At the PET-OMat-S (machine-learned potential) level, the (11-20) facet of V2IrC (P6_3/mmc) (thickness t = 5.6 Å) shows a surface energy per unit area of 3.04 J/m2.
According to LDA, the (001) facet of Nb3Al2C (P4_132) (thickness t = 7.1 Å) (remark: doubtful: it includes the strain energy of another functional's geometry) has a surface energy per unit area of 2.90 J/m2.
According to r²SCAN+SOC, the (101) facet of HfTi2Zn3 (P4/mmm) (thickness t = 12.0 Å) (remark: doubtful: it includes the strain energy of another functional's geometry) has a surface energy per unit area of 2.13 J/m2.
At the HISS level, the (001) facet of Ir5Rh4 (Immm) (thickness t = 5.7 Å) (remark: doubtful: it includes the strain energy of another functional's geometry) shows a surface energy per unit area of 3.44 J/m2.
At the PET-OMAD-S+D3(BJ) (machine-learned potential) level, the (0001) facet of hexagonal YH3O3 (thickness t = 7.0 Å) shows a surface energy per unit area of 0.91 J/m2.
According to LDA, the (100) surface of PdNi4 (C2/m) (7.2 Å film) (remark: doubtful: it includes the strain energy of another functional's geometry) has a surface energy per unit area of 2.78 J/m2.
At the mBEEF level, the (100) facet of InAl2P2Sb (I-4m2) (thickness t = 6.2 Å) shows a surface energy per unit area of 0.77 J/m2.
At the PBEsol level, the (110) facet of CaYIr (F-43m) (thickness t = 16.6 Å) shows a surface energy per unit area of 0.99 J/m2.
According to r2SCAN, the (110) surface of Ag3PTe4 (Pmn21) (11.3 Å film) has a surface energy per unit area of 0.09 J/m2.
At the r²SCAN+rVV10 level, the (001) facet of TaNiGe (Pnma) (thickness t = 10.7 Å) shows a surface energy per unit area of 2.90 J/m2.
At the HSE06 level, the (11-20) facet of Ru3Pt2Ni (P3m1) (thickness t = 8.1 Å) (remark: doubtful: it includes the strain energy of another functional's geometry) shows a surface energy per unit area of 2.70 J/m2.
At the r2SCAN level, the (001) facet of Sc4BBi2 (I4/mmm) (thickness t = 7.5 Å) shows a surface energy per unit area of 0.54 J/m2.
According to AM05, the (010) facet of Y4AlCl5 (C2/m) (thickness t = 3.7 Å) (remark: doubtful: it includes the strain energy of another functional's geometry) has a surface energy per unit area of 0.59 J/m2.
According to LDA, the (100) surface of AgIn5Sb (I4mm) (8.2 Å film) (remark: doubtful: it includes the strain energy of another functional's geometry) has a surface energy per unit area of 0.58 J/m2.
At the PBEsol level, the (10-10) facet of CsVI3 (P6_3/mmc) (thickness t = 13.8 Å) (remark: not the ground state) shows a surface energy per unit area of 0.08 J/m2.
According to r²SCAN+rVV10, the (110) facet of CsLiPbSe2 (C2/m) (thickness t = 8.6 Å) has a surface energy per unit area of 0.31 J/m2.